Computed values

DFT (r2SCAN) run on NaBaHg6 (space group #187) finished: calculated band gap = 0.00 eV